Computed values

With DFT (PBEsol), we obtain for a (001)-oriented slab of CsHg₂GaSe₄ (about 9 Å thick (on the ordered crystal's own axes), with Zn for the outermost Hg) an IP of 5.69 eV.
With PET-OMat-S (machine-learned potential), we obtain for the neutral vanadium vacancy (Vac_V) (next to 8 Pd and 4 V) in V₅Pd₇ (C2/m) (36-atom cell, V-rich) a ΔEf of 1.73 eV.
With MACE-MPA-0 (machine-learned potential), we obtain for FeNi5Pt8In2 (Fmmm) an atomic volume of 14.6 A^3/atom.
Calculations on WPtCu (P4/nmm) with r2SCAN meta-GGA yield a density of states within about 0.2 eV of the Fermi energy of 0.410 states/eV per atom.
With r2SCAN meta-GGA, we obtain for SrAu₂Zn₂ (I4/mmm) an atomic volume of 21.3 A^3/atom.
With DFT (PBEsol), we obtain for Ba₂CaS₃(010) (Immm) (12.3 Å film) an E_vac − E_CBM of 2.33 eV.
Calculations on Pd substituting for Ni (site 2 of 4) in IrCo5Ni4 (P3m1) (8.33% Pd) with DFT (PBEsol) (remark: doubtful) yield a density of states within about 0.4 eV of the Fermi energy of 1.188 states/eV per atom, a spin polarization near the Fermi level of -47.48 % and a total magnetic moment per cell of 32.62 μ_B.
With r2SCAN meta-GGA, we obtain for In₂GeSTe₂(100) (I4mm) (8.4 Å film) an E_vac − E_CBM of 4.40 eV.
Calculations on Ag on the Pd site (Ag_Pd) in PdSe₂ (P2₁/c) (1 in 12) with rVV10 yield an a of 4.124 Å, a b of 6.111 Å, a length of lattice vector c of 6.222 Å, an avg. dopant–NN distance (4 neighbors) of 2.721 Å and a lattice volume change on a per-atom basis of -2.658 %.
Calculations on the (110) surface of Sc2VC2 (C2/c) (9.1 Å film) with MACE-MPA-0 (machine-learned potential) yield a γ_surf of 2.10 J/m².
Calculations on Ti2Pt3 (Cmcm) with DFT (PBEsol) yield an atomic volume of 15.3 A^3/atom.
With r2SCAN meta-GGA, we obtain for Ti₃NSe(110) (Cmcm) (6.1 Å film) a density of states within about 0.2 eV of the Fermi energy of 0.561 states/eV per atom.
Calculations on Y₃ZrO (Pm-3m) with DFT (PBEsol) yield a density of states within about 0.4 eV of the Fermi energy of 1.097 states/eV per atom.
Calculations on Mg₄Au₃Ga(110) (P4/mmm) (11.6 Å film) with HSE06 hybrid DFT yield a computed band-gap energy of 0.00 eV.
With HSEsol, we obtain for ordered Cd₀.₈Hg₀.₂S₀.₆Se₀.₄(100) (Imm2) (8.4 Å film) an IP of 6.40 eV.
With r2SCAN meta-GGA, we obtain for VNbMo₂O₁₀ (P4mm) an a of 6.857 Å and a length of lattice vector c of 4.068 Å.
Calculations on the (001) surface of V4Pd5 (I4/mmm) (3.7 Å film) with HSE06 hybrid DFT yield an E_vac − EF of 4.36 eV.
Calculations on Co₄In₄Sn₂BiSb (Pm) with r2SCAN meta-GGA yield a calculated density of 8.837 g/cm³, a nearest-neighbor distance averaged over all atoms of 2.629 Å, an a of 7.564 Å, a b of 4.349 Å, a length of lattice vector c of 7.644 Å and a β (conventional cell) of 109.3 °.
With DFT (PBEsol), we obtain for a neutral In-on-As antisite defect (In_As) in In₃AlN₃As (Pm) (32-atom cell) a density of states within about 0.4 eV of the Fermi energy of 0.102 states/eV per atom.
With r2SCAN meta-GGA, we obtain for As on the S site (As_S) (site 2 of 2) in Sc₃InS₆ (R3) (16.7% As) a total magnetic moment per cell of 1 μ_B and a maximum spin magnetic moment on a single atom of 0.453 μ_B.
Calculations on Be on the Zn site (Be_Zn) in ilmenite-type ZnGeO₃ (1 in 8) with HSE06 hybrid DFT yield a computed largest eigenvalue gap in the neighborhood of the Fermi level of 4.564 eV and a computed ε(lowest unoccupied) − ε(highest occupied) of 4.564 eV.
With AM05, we obtain for the neutral Pd vacancy (V_Pd) in BaPdGe₂ (R-3m) (52-atom cell) a density of states within about 0.4 eV of the Fermi energy of 0.338 states/eV per atom.
With DFT-LDA, we obtain for a neutral S-on-Pb antisite defect (S_Pb) (site 4 of 4) in Pb₇SnS₈ (P4/mmm) (32-atom cell, from the pure elements) (remark: doubtful: the cell's symmetry or starting geometry may have kept it from a lower structure) a ΔEf of 3.17 eV.
With r2SCAN meta-GGA, we obtain for a neutral Ir-on-Na antisite in NaRaIrH6 (F-43m) (36-atom cell, from the pure elements) (remark: doubtful: the run may have ended in a false, metastable or unconverged electronic or spin state) a ΔEf of 7.28 eV.
Calculations on Co on the Be site (Co_Be) in wurtzite BeO (P6₃mc) (1 in 36) with DD-r²SCANH (remark: doubtful) yield a computed largest eigenvalue gap in the neighborhood of the Fermi level of 8.536 eV. In experiments on undoped BeO (P63mc), the band gap is 10.6 eV.
With HSE06 hybrid DFT, we obtain for Cs₅AuBr₄(001) (I4/mmm) (18.0 Å film) a nearest-neighbor distance averaged over all atoms of 3.641 Å, a geometric slab thickness excluding atomic radii of 14.70 Å and a shortest interatomic distance of 3.628 Å.
Calculations on Y on the Ba site (Y_Ba) in ordered Ba₀.₂₅Sr₀.₇₅O (Cmmm) (1 in 4) with optB88-vdW (remark: doubtful: it includes the strain energy of another functional's geometry) yield a substitution energy E_sub of -0.85 eV.
Calculations on Pt on the In site (Pt_In) in zincblende InAs (F-43m) (1 in 16) with DFT (PBEsol) yield a substitution energy E_sub of 1.43 eV.
With MACE-MPA-0 (machine-learned potential), we obtain for BaAgSbSe₃ (P2₁/m) an atomic volume of 29.4 A^3/atom.
Calculations on a (10-10)-oriented slab of Zr₆VGa₂ (about 13 Å thick (on the ordered crystal's own axes), with Al for the outermost Ga) with DFT (PBEsol) yield a density of states within about 0.2 eV of the Fermi energy of 1.136 states/eV per atom, a spin polarization near the Fermi level of 0.73 % and a maximum spin magnetic moment on a single atom of 0.075 μ_B.
Calculations on C on the Ge site (C_Ge) in trigonal GeSb₄Te₇ (1 in 4) with r²SCAN+rVV10 yield an a of 4.261 Å, a length of lattice vector c of 24.06 Å, an avg. dopant–NN distance (6 neighbors) of 2.913 Å and a lattice volume change on a per-atom basis of -0.539 %.
Calculations on Pd₆Au₂Ag(001) (C2/m) (7.9 Å film) with HSE12s yield an E_vac − EF of 4.81 eV.